Simulation summary

Calculations on AlF3(ads) → AlF2(ads) + F(ads) on RhAl(110) with mixed Al/Rh termination with harmonic transition-state theory on RPBE//rev-vdW-DF2 yield a log10 of the forward rate constant in s⁻¹ (200 °C) of 6.9, a log10 of the forward rate constant in s⁻¹ (300 °C) of 8.0, a log10 of the forward rate constant in s⁻¹ (400 °C) of 8.8, a log10 of the backward rate constant in s⁻¹ (300 °C, per site at unit coverages) of 11.1 and a log10 of the reaction probability per collision from the gas (300 °C) of 0.0.
With harmonic transition-state theory on optB88-vdW//rev-vdW-DF2, we obtain for the reaction Rh(cod)* + O* → Rh(cyclo[CH2CH2CHCHCH2CHCHCH])* + OH* on Rh(111) (cod: 1,5-cyclooctadiene) (remark: the same calculation in rev-vdW-DF2 missed its lab check on barriers) a log10 of the forward rate constant in s⁻¹ (200 °C, per site at unit coverages) of 0.3, a log10 of the forward rate constant in s⁻¹ (300 °C, per site at unit coverages) of 2.5, a log10 of the forward rate constant in s⁻¹ (400 °C, per site at unit coverages) of 4.1 and a log10 of the backward rate constant in s⁻¹ (300 °C, per site at unit coverages) of 5.8.
Calculations on the elementary step *CHNH → *HCN + *H on tetragonal-phase MoSi2(110) with mixed Mo/Si termination with harmonic transition-state theory on RPBE//rev-vdW-DF2 yield a log10 of the forward rate constant in s⁻¹ (200 °C) of 1.1, a log10 of the forward rate constant in s⁻¹ (300 °C) of 3.3, a log10 of the forward rate constant in s⁻¹ (400 °C) of 4.8 and a log10 of the backward rate constant in s⁻¹ (300 °C, per site at unit coverages) of 4.2.
With harmonic transition-state theory on optB88-vdW//rev-vdW-DF2, we obtain for the reaction AlH2(acac)* → AlH2* + acac* on Al-terminated RuAl(100) (acac: acetylacetonate) (remark: the same calculation in rev-vdW-DF2 missed its lab check on barriers; an earlier saddle may be higher) a log10 of the forward rate constant in s⁻¹ (200 °C) of -0.9, a log10 of the forward rate constant in s⁻¹ (300 °C) of 2.0, a log10 of the forward rate constant in s⁻¹ (400 °C) of 4.0, a log10 of the backward rate constant in s⁻¹ (300 °C, per site at unit coverages) of 9.9 and a log10 of the reaction probability per collision from the gas (300 °C) of 0.0.